DFT results

PBE predicts that B1 CrN (-3% uniaxial strain along [111], other dimensions held) (remark: not the ground state) has an average nearest-neighbor distance ⟨d_NN⟩ of 2.055 Å, a shortest center-to-vertex distance in the N coordination polyhedron of 2.055 Å and a distance from nitrogen to the furthest atom in its first coordination sphere of 2.055 Å.

revPBE gives AuScO2 (space group No. 194) (+3% biaxial strain in the (0001) plane) a directionally averaged hole effective mass (harmonic mean) of 0.922 m0, an E_strain of 15.53 meV per atom and an average in-plane normal stress (+ tensile, − compressive) of 5.429 GPa.

PBE predicts that HfRuN2 (space group No. 164) has a ρ of 11.53 g/cm^3, an average nearest-neighbor distance ⟨d_NN⟩ of 2.218 Å, a lattice constant a of 3.058 Å, a c-axis length of 5.468 Å and a ⟨d⟩ from the Ru site to its 6 NNs of 2.204 Å.

r²SCAN predicts that H2ZnSO5 (space group No. 2) has a directionally averaged hole effective mass (harmonic mean) of 1.762 m0.

r²SCAN gives HfNbAlC (space group No. 164) (+3% uniaxial strain along [0001], other dimensions held) an average nearest-neighbor distance ⟨d_NN⟩ of 2.406 Å, a shortest center-to-vertex distance in the Hf coordination polyhedron of 2.243 Å and a distance from hafnium to the furthest atom in its first coordination sphere of 2.243 Å.

HSE06@PBE gives Mg6Zn2Te7Se (space group No. 44) a calculated VBM–CBM gap of 1.14 eV.

r²SCAN predicts that Nb2S5 (space group No. 139) (at 7.5 GPa) has a DOS within ~0.2 eV of E_F of 0.345 states/eV per atom.

PBE predicts that SnSi4Ge5 (space group No. 119) (+3% biaxial strain in the (001) plane) has a volume per atom of 24.2 Å^3/atom.